Computed values

Q: What does DFT (r2SCAN) give for tetragonal Zr2Pt2GaAs (space group I-42d)?
A: The formation energy is -1.14 eV per atom.